First-principles data

Compound & System & Method & Density of states within about 0.2 eV of the Fermi level [states/eV per atom] & Mean Fermi velocity [10⁵ m/s] \\
\hline
CrB-type zirconium monosilicide & -3% axial strain in the [001] direction & WC & 0.268 & 4.982 \\